Fe2GeSi (space group P4/mmm), (110) surface, 3.9 Å film; DFT (PBEsol); mean distance to the nearest neighbour 2.372 Å; distance between the film's outermost nuclei 2.601 Å; shortest distance between two atoms 2.346 Å
CoNi2, (001) film, about 10 Å thick; AM05; work function 4.44 eV
AgAlSe₂O₈ (space group C2/m), Zn on the Al site (ZnAl), site fraction 1/4; DFT (r2SCAN) (remark: doubtful); net spin moment of the cell 0.260 μB; largest spin moment on one atom 0.189 μB
Mg₃IrAu₂ (110) (space group P4/mmm), 11.0 Å slab; hybrid DFT (HSE06); density of states within about 0.2 eV of the Fermi level 0.331 states/eV per atom
WRu₃ (100) (space group I4/mmm), 3.8 Å slab; DFT (r2SCAN); mean distance to the nearest neighbour 2.491 Å; distance between the film's outermost nuclei 2.546 Å; shortest distance between two atoms 2.476 Å
Au3Sn2Bi (space group P21/m), (010) surface, 8.4 Å film; DFT (r2SCAN); density of states within about 0.2 eV of the Fermi level 0.397 states/eV per atom
Ti₃Cu₂Ga (110) (space group P4/mmm), 7.9 Å slab; hybrid DFT (HSE06) (remark: doubtful: it includes the strain energy of another functional's geometry); surface energy 1.84 J/m²
Mn₈N (space group Fm3̄m); DFT (PBEsol) (remark: doubtful); density of states within about 0.2 eV of the Fermi level 0.852 states/eV per atom; spin polarisation near the Fermi level -29.05 %; shear modulus (Hill average) 135.6 GPa; Young's modulus (Hill average) 340.9 GPa; elastic constant C11 349.0 GPa; elastic constant C12 176.2 GPa